DFT results

We ran r²SCAN+rVV10 on a surface O atom (bonded to Ga and In, and to Al of the adsorbate; 1.2 Å below the adsorbate-free surface's top heavy atom) beside the adsorbed product of the step O-H* + AlMe3 → O-AlMe2* + CH4 on amorphous InGaZnO$_4$ surface with OH at an areal density of 6.9 nm⁻² (θ = 0.86 nm⁻²) (remark: one small patch, and a learned potential made the glass; the surface is metastable, as it has a lower form; the product may have lower forms) and found that its d(O–Ga) is 1.81 angstrom, its d(O–In) is 2.12 angstrom and its O(surface)-Al(adsorbate) bond distance is 1.82 angstrom.